Calculated properties

ε-FeSi in P213 (+1% biaxial strain in the (111) plane, other dimensions held) was studied in GGA-PBE (remark: doubtful: the gap is so narrow that the bands may be crossed or inverted), where its calculated band gap equals 0.1 eV. As measured, unstrained FeSi (B20, P213) has a band gap of 0.06 eV (approximate value).

Within r2SCAN+D3(BJ), AgSn in #166 (remark: doubtful) is found to have a mean Fermi velocity of 12.88 10⁵ m/s.

ordered SrZr$_{0.5}$Ti$_{0.5}$O$_{3}$ in #127 was studied in GGA-PBE, where its energy relative to the I4/m order equals 2.829 meV/atom.

Within MEAM (force field), MnCoNi in #156 (ε$_{biax}$ = -3% in the (0001) plane) is found to have an energy relative to the unstrained cell of 23.15 meV/atom and a mean in-plane stress, positive in tension of -11.56 GPa.